DFT results

trigonal ordered InSe0.875S0.125 (P3m1) | HISS | calculated largest Eg near the Fermi energy: 1.506 eV | calculated HOMO-LUMO energy gap ΔEHL: 1.506 eV
monoclinic In4SnO8 (C2/m), neutral oxygen-site vacancy (V_O) (next to 4 In), supercell size: 26 atoms | revPBE0 | calculated largest Eg near the Fermi energy: 2.629 eV | calculated HOMO-LUMO energy gap ΔEHL: 2.629 eV